Calculated properties

formula & symmetry & case & theory & d(H–Te) at the defect (64-atom host supercell, 1 k-point) [angstrom] & net μ$_{spin}$ [μB] \\
\hline
ZnTe & F-43m & vacancy of Zn next to interstitial H, charge -1, C3v symmetry & DFT (r2SCAN) & 1.670 & 0 \\